First-principles data

compound	symmetry	case	functional	result
Ca3Se4Sn	#123	biaxially strained by -2.4% in the (001) plane	r²SCAN	strain energy E_s 14.04 meV atom⁻¹; average in-plane normal stress (+ tensile, − compressive) -3.757 GPa
HfN2V	#174	in the NbVN2 lattice	PBEsol	ρ_ab (phonon-limited, 300 K) 32.54 μΩ·cm; 300 K lattice-scattering resistivity along c 52.61 μΩ·cm; electron-phonon coupling constant λ 0.361; conduction-electron mean free path at 300 K 3.640 nm
Ni5Sn	#155	-	r²SCAN	lowest optical-branch frequency at the BZ center (negative for an imaginary mode) 111.9 1/cm
Br8Cs3Rb	#8	-	PBEsol	heat of formation -1.39 eV/atom